DFT results

Q: What does r2SCAN give for Th16As2O29 (I-42m, tetragonal) (spin-paired calculation)?
A: The volume per atom is 16.0 Å³/atom.

Task: estimate the r²SCAN+rVV10 result for the lanthanum scandium selenide LaScSe3 (Pnma, orthorhombic) (spin-paired calculation).
Answer: volume per atom 25.6 Å³/atom

Task: estimate the r2SCAN result for intermetallic Mg2Cu (Fddd, orthorhombic).
Answer: volumetric mass density 3.52 g/cm³, energy above the lowest-energy combination of other phases -33 meV atom⁻¹, cohesive energy (E_coh) 2.54 eV/atom and Fermi-level density of states 0.28 per eV per atom

Task: estimate the r²SCAN result for silicon containing 10^19.63 boron atoms per cm³ and grown at 900 °C (remark: an upper limit).
Answer: log10 of the compensating charge density in cm⁻³ 12

Task: estimate the r2SCAN result for Ca2H2S3 (R-3m).
Answer: net spin moment 0.00 μB/atom

Q: What does RPBE give for the (0 0 1) surface plane of platinum bismuth phosphide Pt4BiP6 (C2/c, monoclinic)?
A: The ΔE_C (RPBE) is 3.19 eV, the adsorption energy of CH3 calculated with the RPBE functional is -0.21 eV and the RPBE-calculated ΔE_ads(C) − ΔE_ads(CH3) is 3.40 eV.

Q: What does r2SCAN give for Sr2ZnSi2O7 (P-421m)?
A: The ΔH_f is -3.02 eV/atom.

Task: estimate the r²SCAN+rVV10 result for Rb5H4Cl (P4/m, tetragonal).
Answer: calculated E_g 3.55 eV

Task: estimate the r²SCAN ΔSCF with a full core hole result for the mixed FSi–SiH dimer structure (ε = −1.6%).
Answer: left-atom Si 2p core level shift 1.03 eV and right-atom Si 2p core level shift 0.20 eV

Q: What does the study of a defect (r²SCAN+rVV10, against HSE06's band edges) give for a Sb-on-Te substitution (Sb_Te) in sodium yttrium telluride NaYTe2 (R-3m, rhombohedral)?
A: The formation energy of the defect with the Fermi level at mid-gap, under growth conditions that favour it is 0.81 eV.

Q: What does r²SCAN+rVV10 give for CaBiO2Cl (Cmcm, orthorhombic)?
A: The ΔH_f is -2.27 eV/atom.

Q: What does PBEsol give for the C-polar (111) surface of zinc-blende SiC at −1% applied strain with CN grafted on two-thirds of the sites and CCH on the rest?
A: The reaction energy for surface grafting is 0.693 eV per site.